First-principles data

* Al4Ga2PN5 in C2: r²SCAN mean distance from P to its 6 nearest neighbours 2.341 Å, mean distance from N to its 6 nearest neighbours 2.131 Å
* cesium bismuth fluoride (Cs2BiF6) in No. 164, neutral F self-interstitial (F_i), 27-atom cell, from the pure elements: SevenNet-l3i5 (machine-learned potential) defect formation energy -1.11 eV
* intermetallic HfFe4Pt in No. 216, neutral Pt vacancy defect (VPt), 24-atom cell: MS-B86bl (remark: doubtful) net spin moment of the cell 37.18 μB
* SRO (SrRuO3) in No. 74: HSE06 net moment 0.40 μB/atom; vs lab value: SrRuO3 (Pnma): saturation moment per atom 0.32 μB